DFT results

formula	space group	method	remark	excess enthalpy over a mechanical mixture of P6/mmm NbAg₂ and P6/mmm TaAg₂ [meV atom⁻¹]
TaNb₂Ag₆	R3̄m, #166	vdW-DF-C09	doubtful: it includes the strain energy of another functional's geometry	-0.173